When a neutral Mo-on-Al antisite (MoAl) (next to 7 Mo and 5 Nb) in Nb<sub>5</sub>Mo<sub>7</sub>Pt<sub>2</sub>Al<sub>2</sub> [#6] (relative to the pure elements, supercell of 32 atoms) is calculated with PET-OMAD-S (machine-learned potential), the E<sub>f</sub> is 1.09 eV.
We ran DFT-LDA on a neutral Ga vacancy (site 1 of 4) in Ga2AlAs3 [P3m1] (36-atom cell) and found that its net spin magnetization integrated over the cell is 1 μB and its highest spin magnetic moment among all atomic sites is 0.115 μB.
When the (100) La<sub>2</sub>Pd<sub>2</sub>In surface [#127] (thickness t = 11.7 Å) is calculated with DFT (PBEsol), the E<sub>vac</sub> − E<sub>F</sub> is 2.88 eV.
When a neutral vacancy on the Y sublattice (VY) in YPt<sub>6</sub>B<sub>2</sub> [#191] (relative to the pure elements, supercell of 54 atoms) is calculated with optB88-vdW (remark: doubtful: it includes the strain energy of another functional's geometry), the E<sub>f</sub> is 5.54 eV.
We ran HSE06 hybrid DFT on the (101) surface of Ti4Mo [I4/m] (8.7 Å film) and found that its density of states N(E) averaged over approximately E<sub>F</sub> ± 0.2 eV is 0.868 states/eV per atom.
We ran HSE06 hybrid DFT on a C-on-N substitution (CN) (next to 3 Cr and 3 Ti) in CrTi<sub>2</sub>ZrN<sub>4</sub> [#160] (sublattice concentration 1/16) (remark: doubtful: it includes the strain energy of another functional's geometry) and found that its substitution energy is 1.42 eV.
We ran DFT-LDA on a Pb-on-Sb substitution (PbSb) (site 2 of 2) in RbSbS<sub>2</sub> [#2] (25% Pb substitution) and found that its computed maximum gap around the Fermi energy is 1.413 eV and its computed HOMO-LUMO gap is 0.000 eV.
We ran r2SCAN meta-GGA on a neutral vacancy on the F sublattice (VF) in SrSnF<sub>6</sub> [#149] (24 atoms/cell) and found that its largest displacement magnitude among host-lattice atoms is 0.273 Å.
When the (11-20) surface of CdHg3S2Te2 [R3m] (10.9 Å film) is calculated with rMS-RPBEl, the computed lowest direct bandgap is 0.697 eV.
When a neutral Rh-on-Ga antisite (RhGa) (5-fold site) in La<sub>2</sub>Rh<sub>4</sub>Ga<sub>3</sub>Al [#115] (relative to the pure elements, supercell of 30 atoms) is calculated with MACE-MPA-0 (machine-learned potential), the E<sub>f</sub> is 1.66 eV.
When a Mo-on-Zr substitution (MoZr) in Mg<sub>3</sub>ZrCu<sub>4</sub> [#166] (sublattice concentration 1/4) is calculated with BEEF-vdW (remark: doubtful: it includes the strain energy of another functional's geometry), the substitution energy is 1.64 eV.
We ran TM on a neutral Ti-on-Te antisite (3-fold site) in Ti4SnTe8 [I-4m2] (26-atom cell) and found that its density of states N(E) averaged over approximately E<sub>F</sub> ± 0.4 eV is 0.548 states/eV per atom, its spin polarisation near the Fermi level is 38.67 %, its net spin magnetization integrated over the cell is 9.151 μB and its highest spin magnetic moment among all atomic sites is 1.499 μB.
When a film with its surfaces parallel to the (010) planes of Fe<sub>2</sub>Zr<sub>3</sub>Si<sub>4</sub> (with a thickness of about 8 Å, orientation given in the ordered crystal's own axes) is calculated with DFT (PBEsol), the computed electronic band gap is 0.00 eV.
We ran DFT (PBEsol) on Au6Ag15Zn10Ni2 [Cm] (close pair) (remark: doubtful) and found that its pairwise interaction energy ΔE<sub>int</sub> (positive = repulsive) is 0.208 eV.
When the (10-10) surface of Mg5Bi [R32] (6.4 Å film) is calculated with DFT (PBEsol) (remark: doubtful), the density of states N(E) averaged over approximately E<sub>F</sub> ± 0.2 eV is 0.404 states/eV per atom.
We ran DFT-LDA on a neutral vacancy on the Pt sublattice (VPt) (site 4 of 4) in Ti<sub>2</sub>Pt<sub>9</sub>In [#123] (24 atoms/cell) and found that its density of states N(E) averaged over approximately E<sub>F</sub> ± 0.4 eV is 0.439 states/eV per atom.
When the (110) surface of SrCuGe [I41md] (4.6 Å film) is calculated with r2SCAN meta-GGA, the average distance from each atom to its closest neighbor is 2.516 Å, the z<sub>max</sub> − z<sub>min</sub> of the slab's atomic positions is 3.585 Å and the separation of the closest pair of atoms is 2.279 Å.
When ScZrSnC [P-6m2] is calculated with AM05, the density of states N(E) averaged over approximately E<sub>F</sub> ± 0.4 eV is 0.360 states/eV per atom.
When the (11-20) MgB surface [#166] (thickness t = 9.4 Å) is calculated with r2SCAN meta-GGA, the average distance from each atom to its closest neighbor is 2.055 Å, the z<sub>max</sub> − z<sub>min</sub> of the slab's atomic positions is 8.126 Å and the separation of the closest pair of atoms is 1.602 Å.
When Pb<sub>3</sub>SSe<sub>2</sub> [#11] is calculated with TPSS (remark: doubtful: it includes the strain energy of another functional's geometry), the ΔH<sub>f</sub> is -0.57 eV/atom.
When a neutral Mo-on-Pt antisite (site 3 of 5) in MoFePt14 [P4/mmm] (32-atom cell, from the pure elements) is calculated with PET-OMat-S (machine-learned potential), the E<sub>f</sub> is -1.01 eV.
We ran r2SCAN meta-GGA on a neutral Ta-on-Zr antisite (TaZr) in ZrTa<sub>2</sub>C<sub>3</sub> [#15] (36 atoms/cell) and found that its mean outward relaxation of the nearest neighbours around the defect is -0.045 Å and its largest displacement magnitude among host-lattice atoms is 0.048 Å.
When a film with its surfaces parallel to the (100) planes of MnAl<sub>3</sub> (~9 Å thick, outermost Al replaced by Zn) is calculated with DFT (PBEsol), the average distance from each atom to its closest neighbor is 2.394 Å, the thickness excluding van der Waals radii is 7.889 Å and the substituent–host NN distance in the slab is 2.466 Å.
We ran PET-OMat-S (machine-learned potential) on Mg4HfZr3Ni8 [I4/mmm] and found that its ΔH<sub>f</sub> is -0.28 eV/atom.
We ran PBEsol+DMFT on a neutral vacancy on the vanadium sublattice (v<sub>V</sub>) in VSnS<sub>4</sub> [#74] (36 atoms/cell) and found that its largest lasting magnetic moment of any d shell in the paramagnetic regime is 0.814 μB and its maximum short-time (τ = 0) d-shell moment is 1.827 μB.
We ran DFT (PBEsol) on a neutral Tl-on-I antisite (TlI) in a sheet of AcTlI (24 atoms/cell) and found that its E<sub>vac</sub> − E<sub>CBM</sub> is 3.66 eV.
We ran HSE06 hybrid DFT on the (100) Ti<sub>6</sub>RuFe surface [#139] (thickness t = 4.2 Å) and found that its density of states N(E) averaged over approximately E<sub>F</sub> ± 0.2 eV is 0.871 states/eV per atom.
We ran r2SCAN+SOC on the (010) HfPt<sub>3</sub>Pd<sub>4</sub> surface [#71] (thickness t = 9.9 Å) and found that its density of states N(E) averaged over approximately E<sub>F</sub> ± 0.2 eV is 0.789 states/eV per atom.
We ran rMS-RPBEl on a neutral W-on-Mo antisite (WMo) (next to 2 Ta and 6 W) in TaW<sub>5</sub>Mo<sub>6</sub> [#71] (relative to the pure elements, supercell of 24 atoms) (remark: doubtful: it includes the strain energy of another functional's geometry) and found that its E<sub>f</sub> is 0.07 eV.
We ran rVV10 on TiVN [P4/nmm] and found that its density of states N(E) averaged over approximately E<sub>F</sub> ± 0.2 eV is 0.485 states/eV per atom.
When the (10-10) MgAgCl<sub>3</sub> surface [#162] (thickness t = 17.0 Å) is calculated with DFT-LDA, the valence band maximum below the vacuum level is 7.37 eV.
We ran r2SCAN meta-GGA on RbMgCrF<sub>6</sub> [#149] and found that its unit-cell edge length a is 5.219 Å and its unit cell dimension c is 6.111 Å.